Calculated properties

Crystal  Space group  Theory  Result
CoRuGaAl  F-43m, No. 216  r²SCAN  nearest-neighbour Co–Al distance 2.53 Å; nearest-neighbour Co–Ga distance 2.53 Å; nearest-neighbour Ru–Ga distance 2.53 Å
Ca6ZnIn3  P21/m, No. 11  r²SCAN  nearest-neighbour Ca–Zn distance 3.07 Å; nearest-neighbour Ca–In distance 3.19 Å; closest In–In contact distance 3.29 Å